DFT results

| formula | case | method | remark | Cl-Zn separation at the saddle point (bond formed in the reaction) [angstrom] | Al-F separation at the saddle point (bond formed in the reaction) [angstrom] | interatomic Al-Cl distance in the activated complex (bond cleaved by the reaction) [angstrom] | interatomic F-Zn distance in the activated complex (bond cleaved by the reaction) [angstrom] | lower bound on the barrier's imaginary frequency along the reaction coordinate at the transition state [cm^-1] |
|---|---|---|---|---|---|---|---|---|
| fluorinated hexagonal wurtzite (P6_3mc) ZnO(101̄0) with 11.9 F/nm² | ligand transfer F* + AlCl2(CH3) → Cl* + AlFCl(CH3), which hands Cl to a top Zn atom (originally bonded to 4 F and 1 O), 1.34 nm² supercell | r2SCAN+rVV10 | the surface is metastable, as it has a lower form | 2.46 | 1.74 | 2.51 | 2.23 | 69 |